DFT results

Crystal; Symmetry; System; Theory; Magnetic moment of Ta (at the transition state) [μB]; Relaxation volume (at the transition state) [Å³]; Shortest Ta-Si distance (at the transition state) [Å]; Shortest Ta-Mo distance (at the transition state) [Å]
moly disilicide; I4/mmm; interstitial Ta (Taᵢ) diffusion; r²SCAN; 0.0; 32.3; 2.29; 2.51